SevenNet-l3i5 (machine-learned potential) predicts that ScTi3Co8 in R3m has a formation enthalpy of -0.36 eV atom⁻¹.
SevenNet-l3i5 (machine-learned potential) predicts that RhNiCu2 in C2/m has a formation enthalpy of 0.03 eV atom⁻¹.
PBEsol+D3 predicts that BaAu2GaGe (barium gold gallium germanide) in I-4m2, #119 (remark: doubtful: it includes the strain energy of another functional's geometry) has a formation enthalpy of -0.55 eV atom⁻¹.
PET-OMat-S (machine-learned potential) predicts that SrCa3Ir2Au2In8 in Cm, #8 has a formation enthalpy of -0.49 eV atom⁻¹.
PBEsol predicts that ZrTiAs2 (zirconium titanium arsenide) in P63mc, #186 has a formation enthalpy of -1.10 eV atom⁻¹.
HSE06 predicts that LaCu2P2 (lanthanum copper phosphide) in P4/nmm, #129 (remark: doubtful: it includes the strain energy of another functional's geometry) has a formation enthalpy of -0.81 eV atom⁻¹.
PET-OMat-S (machine-learned potential) predicts that YSc3CNS2 in C2/m, #12 has a formation enthalpy of -1.62 eV atom⁻¹.
PBEsol predicts that Sr3PbGe2Se8 in C2, #5 has a formation enthalpy of -1.07 eV atom⁻¹.
LDA gives SrCuAs (strontium copper arsenide) in P-6m2, #187 (remark: doubtful: it includes the strain energy of another functional's geometry) a formation enthalpy of -0.81 eV atom⁻¹.
PET-OMat-S (machine-learned potential) gives Hf2Ni2Au in P4/mbm a formation enthalpy of -0.60 eV atom⁻¹.
PBEsol gives Hf3Nb3SnSi in R-3 a formation enthalpy of -0.28 eV atom⁻¹.
LDA predicts that Rh4Co intermetallic in C2/m, #12 (remark: doubtful: it includes the strain energy of another functional's geometry) has a formation enthalpy of 0.07 eV atom⁻¹.
optB88-vdW gives Ba2IrGaN in P4/mmm (remark: doubtful: it includes the strain energy of another functional's geometry) a formation enthalpy of -0.58 eV atom⁻¹.
HSE06 gives Mo2AsP2 in Cm, #8 (remark: doubtful: it includes the strain energy of another functional's geometry) a formation enthalpy of -0.48 eV atom⁻¹.
r2SCAN predicts that LuAlSi (lutetium aluminum silicide) in Cmcm, #63 has a formation enthalpy of -0.64 eV atom⁻¹.
r2SCAN gives Ba2SrIn intermetallic in I-4, #82 (remark: doubtful: it includes the strain energy of another functional's geometry) a formation enthalpy of -0.27 eV atom⁻¹.
PET-OMat-S (machine-learned potential) predicts that Na3Ag2AuC6 in C2/m has a formation enthalpy of 0.29 eV atom⁻¹.
vdW-DF3-opt1 predicts that In2Ga3As2Sb3 in Imm2 (remark: doubtful: it includes the strain energy of another functional's geometry) has a formation enthalpy of -0.15 eV atom⁻¹.
MACE-MPA-0 (machine-learned potential) gives HfZr2S2TeSe3 in Cm, #8 (remark: doubtful: it includes the strain energy of another functional's geometry) a formation enthalpy of -1.32 eV atom⁻¹.
SCAN gives InAl2N3 (indium aluminum nitride) in Cm, #8 (remark: doubtful: it includes the strain energy of another functional's geometry) a formation enthalpy of -1.07 eV atom⁻¹.
HSE06 predicts that Sc5Ru4Rh in P4/mmm (remark: doubtful: it includes the strain energy of another functional's geometry) has a formation enthalpy of -0.83 eV atom⁻¹.
vdW-DF2 predicts that TiRhPtZn intermetallic in I-4m2, #119 (remark: doubtful: it includes the strain energy of another functional's geometry) has a formation enthalpy of -0.66 eV atom⁻¹.
OFR2 predicts that Sr2ZnAl3 intermetallic in Cm, #8 (remark: doubtful: it includes the strain energy of another functional's geometry) has a formation enthalpy of -0.30 eV atom⁻¹.
r2SCAN gives SrCaAuAsO6 in Cm, #8 a formation enthalpy of -1.93 eV atom⁻¹.
MACE-MPA-0 (machine-learned potential) predicts that Ti5SiO12 in P1, #1 has a formation enthalpy of -3.13 eV atom⁻¹.
r2SCAN+rVV10 gives Sc3CrS6 (scandium chromium sulfide) in R-3, #148 a formation enthalpy of -1.95 eV atom⁻¹.
HSE06 predicts that W4Mn5Cr3Ge2Si2 in Fmm2, #42 (remark: doubtful: it includes the strain energy of another functional's geometry) has a formation enthalpy of 0.67 eV atom⁻¹.
r2SCAN+rVV10 gives a nanosheet of Sn2SSe3 in R-3m, #166 (1L nanosheet) (remark: doubtful: it includes the strain energy of another functional's geometry) a formation enthalpy of -0.42 eV atom⁻¹.
r2SCAN+SOC predicts that La2RhAs2 (lanthanum rhodium arsenide) in P63/mmc, #194 (remark: doubtful: it includes the strain energy of another functional's geometry) has a formation enthalpy of -1.47 eV atom⁻¹.
r2SCAN predicts that Sr6RhGa2 intermetallic in P-62m, #189 has a formation enthalpy of -0.27 eV atom⁻¹.
r2SCAN predicts that Rb2CdZn2S4 in C2/m has a formation enthalpy of -1.11 eV atom⁻¹.
In the lab, CoAl (CsCl type, Pm-3m) shows a formation enthalpy of -26.4 kcal/mol. PET-OMat-S (machine-learned potential) gives CoAl intermetallic in P3m1, #156 a formation enthalpy of -0.14 eV atom⁻¹.